[r2SCAN+rVV10] amorphous As5Se95 (remark: a learned potential made the glass; this method failed its lab check; its conductivities tend to be low): kAF (T = 300 K) = 0.134 W/(m·K), heat diffusivity at 300 K = 0.105 mm²/s
[r2SCAN with HSE06's shift] a-Si31.9B1.7O66.4 (remark: a learned potential made the glass): calculated Tauc optical gap = 8.222 eV, real part of the refractive index at 633 nm = 1.462
[r2SCAN+rVV10] a-Ta22.1Zn11.4O66.6 (remark: a learned potential made the glass): mass density ρm = 7.260 g/cm3, Young's modulus = 90.416 GPa, average coordination number of the cations = 5.300, average bond length = 1.974 Å, formation energy = -2.700 eV per atom
[r2SCAN+rVV10] a-In24.1Ga10Mg7.5O58.5 (remark: a learned potential made the glass): optical relative permittivity ε_opt = 4.06, static dielectric constant (electronic + ionic) = 15.0
[r2SCAN+rVV10] amorphous tin-germanium-selenium (5 at.% Sn, 38 at.% Ge and 57 at.% Se) (remark: a learned potential made the glass; this method failed its lab check; its conductivities tend to be low): kAF (T = 300 K) = 0.181 W/(m·K), heat diffusivity at 300 K = 0.128 mm²/s
[r2SCAN] a-Al2O3, point defect Ir_Al, ⟨…⟩ over sites (remark: the same calculation in HSE06 failed its lab check; a learned potential made the glass): ε(+1/+2) − Ev = 0.11 eV, ε(0/+1) − Ev = 1.33 eV, acceptor ionization energy (-1/0) = 2.77 eV, ε(-2/-1) − Ev = 3.33 eV, ε(-2/0) − Ev = 3.05 eV
[r2SCAN+rVV10] amorphous Si50Al40Ti10 oxide (remark: a learned potential made the glass; this method failed its lab check; its conductivities tend to be low): harmonic (Allen-Feldman) thermal conductivity at 100 K = 0.473 W/(m·K), harmonic (Allen-Feldman) thermal conductivity at 150 K = 0.682 W/(m·K), harmonic (Allen-Feldman) thermal conductivity at 200 K = 0.832 W/(m·K), harmonic (Allen-Feldman) thermal conductivity at 250 K = 0.941 W/(m·K), harmonic (Allen-Feldman) thermal conductivity at 400 K = 1.13 W/(m·K), harmonic (Allen-Feldman) thermal conductivity at 500 K = 1.20 W/(m·K)
[r2SCAN with HSE06's shift] amorphous Zn70Zr22In8 oxide (remark: a learned potential made the glass): real part of the refractive index at 633 nm = 2.065
[HSE06] a-Al2HfO5, point defect In_Al, ⟨…⟩ over sites (remark: this method missed its lab check; a learned potential made the glass; only 2 of 6 sites gave a value): vertical level position in the gap measured from EV, charge change +1 to 0 = 2.47 eV, vertical CTL (+1 → 0) depth from the CBM = 3.28 eV, vertical level position in the gap measured from EV, charge change 0 to +1 = -0.31 eV, vertical CTL (0 → +1) depth from the CBM = 6.05 eV
[HSE06] a-Si28.8Y5.5O65.8 (remark: a learned potential made the glass): calculated Eg (with band tails) = 6.038 eV
[r2SCAN+rVV10] a-Hf22.7Al18.6O29.3N29.3 (remark: a learned potential made the glass): specific heat capacity in the harmonic approximation at 100 K = 0.123 J/(g K), specific heat capacity in the harmonic approximation at 150 K = 0.189 J/(g K), specific heat capacity in the harmonic approximation at 200 K = 0.245 J/(g K), specific heat capacity in the harmonic approximation at 250 K = 0.290 J/(g K), specific heat capacity in the harmonic approximation at 300 K = 0.324 J/(g K), specific heat capacity in the harmonic approximation at 400 K = 0.370 J/(g K)
[r2SCAN+rVV10] a-Si₀.₉₁Ca₀.₀₉O₁.₁₈N₀.₄₈ (remark: a learned potential made the glass): specific heat capacity in the harmonic approximation at 500 K = 0.951 J/(g K), specific heat capacity in the harmonic approximation at 600 K = 1.02 J/(g K)
[r2SCAN+rVV10] amorphous Ge25Sb17Se44Te14 (remark: a learned potential made the glass; this method failed its lab check; its conductivities tend to be low): harmonic (Allen-Feldman) thermal conductivity at 600 K = 0.153 W/(m·K)
[HSE06] a-SiO2, point defect F_O, averaged over sites, EF = E_VBM, relative to F2 and O2 molecules (remark: this method failed its lab check; a learned potential made the glass; HSE06 spreads holes too much in silica): ΔHf of the defect, charge state +1 = -2.37 eV, ΔHf of the defect, charge state 0 = 2.36 eV, ΔHf of the defect, charge state -1 = 7.42 eV
[r2SCAN+rVV10] amorphous Si91Zr9 oxynitride with 50% N (remark: a learned potential made the glass; this method failed its lab check; its conductivities tend to be low): harmonic (Allen-Feldman) thermal conductivity at 100 K = 0.415 W/(m·K), harmonic (Allen-Feldman) thermal conductivity at 150 K = 0.629 W/(m·K), harmonic (Allen-Feldman) thermal conductivity at 200 K = 0.790 W/(m·K), harmonic (Allen-Feldman) thermal conductivity at 250 K = 0.913 W/(m·K), harmonic (Allen-Feldman) thermal conductivity at 400 K = 1.14 W/(m·K), harmonic (Allen-Feldman) thermal conductivity at 500 K = 1.22 W/(m·K)
[r2SCAN+rVV10] a-Zn12.3Ga11.9In9Zr7.8O59.1 (remark: a learned potential made the glass): Cahill-Pohl minimum thermal conductivity at 300 K = 0.95 W/(m·K), high-temperature amorphous limit of thermal conductivity (Cahill–Pohl) = 1.1 W/(m·K), speed of sound (longitudinal) = 5.22 km s⁻¹, transverse elastic wave velocity = 2.63 km s⁻¹